Crystal; Symmetry; System; Functional; Remark; Result
In4NSb2As; Pmm2; -; GGA-PBEsol; -; "electronic density of states near the Fermi level (within about 0.4 eV) 0.232 states/eV per atom; Hill-averaged shear modulus GH 19.62 GPa; modulus of elasticity (Hill average) 52.63 GPa; ω_max(Γ) of the simulation cell 450.5 1/cm; formation energy referenced to the Pmm2 phases of In4NAs3 and In4NSb3 32.87 meV atom⁻¹; Poisson's ratio (Hill) 0.341"
Bi4PdRh; P2/m; -; GGA-PBEsol; -; "electronic density of states near the Fermi level (within about 0.4 eV) 0.309 states/eV per atom; ω_max(Γ) of the simulation cell 124.2 1/cm"
HfPd2Al; P4/mmm; -; HSE; -; electronic density of states near the Fermi level (within about 0.4 eV) 0.476 states/eV per atom
ordered ReS1.25Se0.75; P3m1; using the W4S5Se3 cell parameters; EV93; -; "electronic density of states near the Fermi level (within about 0.4 eV) 0.823 states/eV per atom; spin polarisation in the vicinity of the Fermi level 29.06 %; largest atomic spin magnetic moment 0.704 μB"
Sn4Ge7Si; P3m1; (0001) plane strained biaxially by -1%; r²SCAN; -; "electronic density of states near the Fermi level (within about 0.4 eV) 0.145 states/eV per atom; strain energy Es 2.103 meV atom⁻¹; average of the two in-plane principal stresses (tension taken as positive) -1.340 GPa"
Hf3Zr3As3PN2; Cm; -; r²SCAN; -; "electronic density of states near the Fermi level (within about 0.4 eV) 0.161 states/eV per atom; ω_max(Γ) of the simulation cell 445.5 1/cm; formation energy referenced to the R3m phases of HfZrAsP and HfZrAsN 50.53 meV atom⁻¹"
LaHgHfSb3; P21/m; -; r2SCAN+D3(BJ); -; electronic density of states near the Fermi level (within about 0.4 eV) 0.339 states/eV per atom
Sc6CoNi3Zn2; I4mm; (001) plane strained biaxially by +0.8%; r2SCAN+rVV10; -; "electronic density of states near the Fermi level (within about 0.4 eV) 0.632 states/eV per atom; strain energy Es 1.234 meV atom⁻¹; average of the two in-plane principal stresses (tension taken as positive) 1.558 GPa"
Cu2HgSnS2TeSe; Cm; -; r2SCAN+SOC; -; electronic density of states near the Fermi level (within about 0.4 eV) 0.117 states/eV per atom
Co6ZnGaGe4; P6/mmm; -; HSE; doubtful: the cells may be in different spin or electronic states, so their differences needn't come from the stated change; "electronic density of states near the Fermi level (within about 0.4 eV) 0.282 states/eV per atom; largest atomic spin magnetic moment 1.383 μB"
Hf6Mo2WPd3; Cmmm; -; r2SCAN+SOC; -; electronic density of states near the Fermi level (within about 0.4 eV) 0.655 states/eV per atom
Hf4TaW3Si4; I-42m; -; HSE; -; electronic density of states near the Fermi level (within about 0.4 eV) 0.374 states/eV per atom
Ti2BiSbAs2; Cm; -; HISS; -; "electronic density of states near the Fermi level (within about 0.4 eV) 0.203 states/eV per atom; formation energy referenced to the Fmm2 phases of Ti2BiSb3 and Ti2BiAs3 10.89 meV atom⁻¹"
Mg2RuIn3; R-3m; -; OFR2; -; electronic density of states near the Fermi level (within about 0.4 eV) 0.415 states/eV per atom
Pd3Se2; R32; -; vdW-DF; -; electronic density of states near the Fermi level (within about 0.4 eV) 0.518 states/eV per atom
hcp Ca; P63/mmc; -; r²SCAN; -; "electronic density of states near the Fermi level (within about 0.4 eV) 1.288 states/eV per atom; elastic stiffness coefficient c11 25.89 GPa; elastic stiffness coefficient c12 16.56 GPa; elastic stiffness coefficient c33 40.92 GPa; elastic stiffness coefficient c44 4.73 GPa; ω_max(Γ) of the simulation cell 157.3 1/cm"
NiAgCu3Al2; Cm; -; HSE; -; electronic density of states near the Fermi level (within about 0.4 eV) 0.231 states/eV per atom
Ca3YAu4Li4; Cm; -; r2SCAN+SOC; -; "electronic density of states near the Fermi level (within about 0.4 eV) 0.503 states/eV per atom; formation energy referenced to the Imm2 phases of CaAuLi and YAuLi -4.117 meV atom⁻¹"
Ag2MnSbS4; I-42m; -; HSE; -; "electronic density of states near the Fermi level (within about 0.4 eV) 0.091 states/eV per atom; spin polarisation in the vicinity of the Fermi level -41.28 %; largest atomic spin magnetic moment 4.408 μB"
Mn3FeB4; Pm; -; GGA-PBEsol; -; "electronic density of states near the Fermi level (within about 0.4 eV) 0.554 states/eV per atom; spin polarisation in the vicinity of the Fermi level -10.05 %; Hill-averaged shear modulus GH 186.4 GPa; modulus of elasticity (Hill average) 461.1 GPa; largest atomic spin magnetic moment 1.800 μB; Poisson's ratio (Hill) 0.236"
Ba3FeBi2O9; P-3m1; under 3 GPa pressure; GGA-PBEsol; -; "electronic density of states near the Fermi level (within about 0.4 eV) 0.223 states/eV per atom; spin polarisation in the vicinity of the Fermi level -49.69 %; largest atomic spin magnetic moment 2.639 μB"
Li3ScPd4; Im-3m; -; GGA-PBEsol; -; "electronic density of states near the Fermi level (within about 0.4 eV) 0.266 states/eV per atom; Hill-averaged shear modulus GH 41.85 GPa; modulus of elasticity (Hill average) 109.7 GPa; ω_max(Γ) of the simulation cell 432.0 1/cm; formation energy referenced to the Pm-3m phases of ScPd and LiPd -62.23 meV atom⁻¹; Poisson's ratio (Hill) 0.311"
Sc2CuAg2; I4/mmm; -; N12; -; electronic density of states near the Fermi level (within about 0.4 eV) 0.770 states/eV per atom
Pt8Ni2ZnHg; I4/mmm; -; r²SCAN; -; "electronic density of states near the Fermi level (within about 0.4 eV) 0.672 states/eV per atom; spin polarisation in the vicinity of the Fermi level -23.89 %; ω_max(Γ) of the simulation cell 242.4 1/cm; largest atomic spin magnetic moment 1.077 μB; formation energy referenced to the P4/mmm phases of Pt4NiZn and Pt4NiHg 14.28 meV atom⁻¹"
Ta5MoN6; Imm2; -; LDA; -; electronic density of states near the Fermi level (within about 0.4 eV) 0.294 states/eV per atom
Mo2IrNi; Pmmm; -; LDA; -; electronic density of states near the Fermi level (within about 0.4 eV) 0.788 states/eV per atom
Mg3Pd6Ag2Au; C2/m; -; r²SCAN; -; "electronic density of states near the Fermi level (within about 0.4 eV) 0.324 states/eV per atom; ω_max(Γ) of the simulation cell 241.3 1/cm; formation energy referenced to the P4/mmm phases of MgPd2Ag and MgPd2Au -0.967 meV atom⁻¹"
CoCu5; C2/m; -; r2SCAN+rVV10; -; "electronic density of states near the Fermi level (within about 0.4 eV) 0.386 states/eV per atom; spin polarisation in the vicinity of the Fermi level -28.01 %; largest atomic spin magnetic moment 1.881 μB"
Hf2ZrSnSe8; C2/m; -; r2SCAN+rVV10; -; electronic density of states near the Fermi level (within about 0.4 eV) 0.165 states/eV per atom
TiHfTaGe6; P2; -; HSE; -; "electronic density of states near the Fermi level (within about 0.4 eV) 0.253 states/eV per atom; formation energy referenced to the C222 phases of TiTa2Ge6 and TiHf2Ge6 -5.152 meV atom⁻¹"
Zr2VTa; R-3m; -; r²SCAN; not the ground state; "electronic density of states near the Fermi level (within about 0.4 eV) 1.384 states/eV per atom; spin polarisation in the vicinity of the Fermi level -0.56 %; largest atomic spin magnetic moment 2.425 μB"
L11 PdAg; R-3m; -; HSE; -; "electronic density of states near the Fermi level (within about 0.4 eV) 0.257 states/eV per atom; ω_max(Γ) of the simulation cell 178.4 1/cm"